Computed values

SrMg2P2O8 (space group P-3), (10-11) face, 11.8 Å film
functional: GGA-PBEsol
calculated energy band gap: 4.32 eV

TiSnSSe3 (space group Pm), atomically thin sheet, 1 layer
functional: r2SCAN+D3(BJ)
energy of cleavage: 0.33 J/m2

α-MoB2 (space group P6/mmm), Pd on the Mo site, 12.5% Pd
functional: rSCAN
D(E) averaged from about 0.4 eV below to about 0.4 eV above E_F: 0.412 states/eV per atom

strontium iron phosphide SrFe2P4 (space group I4/mmm), Se on the P site, 1 in 16
functional: HSE12s
remark: doubtful: the cells may differ in a second way, such as a distortion that only some of them made, so their differences needn't come from the stated change
D(E) averaged from about 0.4 eV below to about 0.4 eV above E_F: 0.190 states/eV per atom

rubidium lead thallium bromide RbPbTlBr6 (space group P312), (11-20) face, 7.5 Å film
functional: GGA-PBEsol
ionization potential (IP): 6.66 eV

NiAs-type MgTe (space group P63/mmc), (11-20) face, 12.5 Å film
functional: revTPSS
remark: doubtful: it includes the strain energy of another functional's geometry
E_surf: 0.52 J/m2

yttrium scandium aluminum nitride YSc4AlN6 (space group Pm), neutral missing Sc atom (site 2 of 4), 24-atom cell
functional: GGA-PBEsol
remark: doubtful: it relaxed to a cell whose proportions differ from the given one's by over 8%
total magnetization of the cell: 0.555 Bohr magnetons
maximum local spin moment: 0.136 Bohr magnetons

HfPt2S3Se3 (space group P3m1), Te on the Se site (site 2 of 3), 1 in 12
functional: LDA
remark: doubtful: it includes the strain energy of another functional's geometry
substitution energy E_sub: 0.84 eV

Pt2Co2SiGe (space group P4mm)
functional: r2SCAN+rVV10
D(E) averaged from about 0.4 eV below to about 0.4 eV above E_F: 0.555 states/eV per atom
spin polarization near the Fermi level: -66.89 %
maximum local spin moment: 1.011 Bohr magnetons

ordered TaNiGe0.5Si0.5 (space group Pmc21), As on the Si site, 1 in 4
functional: r²SCAN
D(E) averaged from about 0.4 eV below to about 0.4 eV above E_F: 0.510 states/eV per atom

La2ScPdO6 (space group C2/m), S substituting for O (4-fold site), 1 in 18
functional: HSE12
remark: doubtful: the cells may differ in a second way, such as a distortion that only some of them made, so their differences needn't come from the stated change
D(E) averaged from about 0.4 eV below to about 0.4 eV above E_F: 0.083 states/eV per atom

barium copper nitride BaCuN (space group P42/mmc), Ag on the Cu site, 1 in 8
functional: r²SCAN
cell length c: 8.141 Å
⟨d_NN⟩ (dopant site, 2-fold coordination): 2.061 Å
relative change in volume per atom: 1.941 %

intermetallic BaAu5 (space group P6/mmm)
functional: PET-OMAD-S (machine-learned potential)
E_form: -0.27 eV/atom

scandium copper selenide ScCuSe2 (space group P3m1), (11-20) face, 7.8 Å film
functional: GGA-PBEsol
electron affinity χ: 3.83 eV

intermetallic V2Mo13 (space group P-1), (100) face, 10.2 Å film
functional: HSE
remark: doubtful: it includes the strain energy of another functional's geometry
E_surf: 3.55 J/m2

Mn2Ge (space group P63/mmc)
functional: GGA-PBEsol
D(E) averaged from about 0.4 eV below to about 0.4 eV above E_F: 0.958 states/eV per atom
spin polarization near the Fermi level: -11.92 %
maximum local spin moment: 2.158 Bohr magnetons

ordered TaMo0.5W0.5N (space group P4mm)
functional: r²SCAN
mean atomic volume: 12.4 Å^3/atom

MnGe4Se5 (space group I4), (100) face, 8.7 Å film
functional: optPBE-vdW
ionization potential (IP): 4.29 eV

intermetallic HfPd4Zn5 (space group P4/mmm)
functional: GGA-PBEsol
lowest q = 0 optical phonon frequency ν_opt (minus sign if imaginary): 58.78 cm⁻¹

zinc hafnium nitride ZnHfN2 (space group R-3m), (11-20) face, 8.3 Å film
functional: GGA-PBEsol
E_surf: 1.44 J/m2

intermetallic MgRu2Sn2 (space group P4/mbm), neutral missing Ru atom, 30-atom cell
functional: r²SCAN
D(E) averaged from about 0.4 eV below to about 0.4 eV above E_F: 0.364 states/eV per atom

Ga4Al2N3AsP2 (space group R3)
functional: WC
D(E) averaged from about 0.4 eV below to about 0.4 eV above E_F: 0.083 states/eV per atom

rubidium copper fluoride RbCuF3 (space group Cmmm)
functional: HSE
D(E) averaged from about 0.4 eV below to about 0.4 eV above E_F: 0.152 states/eV per atom

calcium palladium gallium germanide Ca3PdGa3Ge2 (space group P31m), Si on the Ge site, 1 in 6
functional: HSE
substitution energy E_sub: 0.35 eV